Calculated properties

Formula; Symmetry; Case; Method; Remark; A_iso(⁶⁹Ga) [MHz]; b(⁶⁹Ga) (axial hf term, A∥ = a + 2b) [MHz]
α-GaN; -; Cr-for-Ga substitution (CrGa), charge -1, spin 2, about C3v symmetry, nucleus: Ga with 4 N at 1.91 to 1.96 Å, 3.19 Å from the atom with the most spin, mean of 3 alike; DD-PBE0 on HSE06 geometries; the isotropic part lacks core polarization; 7.65; 0.61
β-Ga₂O₃; C2/m, No. 12; C interstitial defect (Cᵢ), charge +1, spin 1/2, about C1 symmetry, nucleus: Ga with 3 O at 1.82 to 1.86 Å and 1 C at 1.89 Å, 1.89 Å from the atom with the most spin; PBEsol on HSE06 geometries; "this charge is never the stable one; the isotropic part lacks core polarization"; -64.5; 12.3
zinc-blende AsGa; F-43m, No. 216; Ga–Ga defect pair (GaAs–GaAs), charge -1, spin 1/2, about C1 symmetry, nucleus: Ga with 3 As at 2.45 to 2.53 Å and 1 Ga at 2.54 Å, 2.54 Å from the atom with the most spin; PBEsol on HSE06 geometries; "sensitive to the k-mesh; rough, as it's sensitive to the k-mesh; the isotropic part lacks core polarization"; 84.6; 8.42